Simulation summary

Q: What does r2SCAN+rVV10 give for Fe2SeS (P4mm)?
A: The shear modulus is 20.6 GPa, the Young's modulus is 50.5 GPa, the Poisson ratio is 0.23, the density is 4.70 g/cm³, the hydrostatic bulk modulus is 25.5 GPa and the universal anisotropy index is 2.2.

Q: What does r2SCAN give for TaPt6Zn (P4/mmm)?
A: The shear modulus is 97.0 GPa, the Young's modulus is 258 GPa, the Poisson ratio is 0.33, the density is 19.4 g/cm³, the hydrostatic bulk modulus is 254 GPa and the universal anisotropy index is 0.33.

Task: estimate the r2SCAN result for Zr2N2S (P-3m1).
Answer: shear modulus 85.0 GPa, Young's modulus 218 GPa, Poisson ratio 0.28, density 5.52 g/cm³, hydrostatic bulk modulus 168 GPa and universal anisotropy index 0.36

Q: What does r2SCAN give for LaYNi2Ge2 (P-3m1)?
A: The shear modulus is 36.1 GPa, the Young's modulus is 96.3 GPa, the Poisson ratio is 0.34, the density is 6.83 g/cm³, the hydrostatic bulk modulus is 93.4 GPa and the universal anisotropy index is 0.50.

Q: What does r2SCAN give for Y3Si4 (Cmcm)?
A: The shear modulus is 58.4 GPa, the Young's modulus is 141 GPa, the Poisson ratio is 0.20, the density is 4.37 g/cm³, the hydrostatic bulk modulus is 79.1 GPa and the universal anisotropy index is 0.22.

Q: What does r2SCAN give for MgCu6Al8 (R-3)?
A: The shear modulus is 64.4 GPa, the Young's modulus is 162 GPa, the Poisson ratio is 0.26, the density is 4.65 g/cm³, the hydrostatic bulk modulus is 110 GPa and the universal anisotropy index is 0.65.

Q: What does r2SCAN give for ScNb2Mn3 (P4/mmm)?
A: The shear modulus is 42.2 GPa, the Young's modulus is 109 GPa, the Poisson ratio is 0.29, the density is 6.36 g/cm³, the hydrostatic bulk modulus is 84.4 GPa and the universal anisotropy index is 0.13.

Q: What does r2SCAN give for HfZr6In (P4/mmm)?
A: The shear modulus is 42.1 GPa, the Young's modulus is 110 GPa, the Poisson ratio is 0.31, the density is 7.64 g/cm³, the hydrostatic bulk modulus is 96.0 GPa and the universal anisotropy index is 1.5.

Task: estimate the r2SCAN+rVV10 result for Tl2Cu2Hf3Se8 (C2/m).
Answer: shear modulus 24.5 GPa, Young's modulus 60.8 GPa, Poisson ratio 0.24, density 7.86 g/cm³, hydrostatic bulk modulus 34.7 GPa and universal anisotropy index 2.0

Q: What does r2SCAN give for LaPt3Sn (I4mm)?
A: The shear modulus is 42.4 GPa, the Young's modulus is 115 GPa, the Poisson ratio is 0.35, the density is 13.3 g/cm³, the hydrostatic bulk modulus is 130 GPa and the universal anisotropy index is 0.08.

Q: What does r2SCAN give for Sr2RuSbO6 (P21/c)?
A: The shear modulus is 59.3 GPa, the Young's modulus is 159 GPa, the Poisson ratio is 0.34, the density is 6.46 g/cm³, the hydrostatic bulk modulus is 167 GPa and the universal anisotropy index is 0.27.

Task: estimate the r2SCAN result for Y5AgZn4 (P4/mmm).
Answer: shear modulus 35.5 GPa, Young's modulus 90.4 GPa, Poisson ratio 0.27, density 5.91 g/cm³, hydrostatic bulk modulus 66.7 GPa and universal anisotropy index 0.41